Calculated properties

- CCO adsorbed on Rh(211) already carrying 16.9 O adatoms per square nanometre, cell cross-section 1.07 nm^2: rev-vdW-DF2 (remark: the surface itself rearranges; the layer rearranges into a lower form than its reference; may include a further rebuilding of the surface; the layer is metastable) minimum bond length from adsorbed-species carbon to surface rhodium 2.00 Å, carbon–carbon bond length in the adsorbate 1.35 Å, C–O bond length in the adsorbate 1.16 Å
- splitting of surface-bound AlBr into adsorbed aluminum and bromine atoms on Mo(321): harmonic transition-state theory on RPBE//rev-vdW-DF2 decadic logarithm of the forward rate coefficient in s⁻¹ at 200 °C 11.4, decadic logarithm of the forward rate coefficient in s⁻¹ at 300 °C 11.5, decadic logarithm of the forward rate coefficient in s⁻¹ at 400 °C 11.6, common logarithm of the rate constant of the back reaction in s⁻¹ per site, at 300 °C and unit coverages 7.7, log10 γ at 300 °C, γ = reaction probability per gas-surface collision 0.0
- titanium disilicide (Fddd, No. 70), freestanding (010) thin film (t = 0.62 nm), a < b < c, 9 atomic layers thick, both surfaces Si-terminated and cut 0.72 Å above the next Ti layer, ordered Cl adlayer of 4.9 atoms/nm² on the top surface, transport along [10-1] at 300 K: PBEsol on rescaled r2SCAN geometries (remark: not checked against measurements) Sharvin conductance per width G_Sh/W at a Fermi-level offset of -0.2 eV 3.18 G₀/nm, Sharvin conductance per width G_Sh/W at a Fermi-level offset of -0.1 eV 2.82 G₀/nm, Sharvin conductance per width G_Sh/W at a Fermi-level offset of +0.1 eV 3.11 G₀/nm, Sharvin conductance per width G_Sh/W at a Fermi-level offset of +0.2 eV 3.67 G₀/nm
- ruthenium (Fm-3m, No. 225), under uniaxial tension along [100], all other stress components relaxed: DFT (r2SCAN) stiffness of the softest long-wavelength acoustic mode at a tensile strain of 5% 122.6 GPa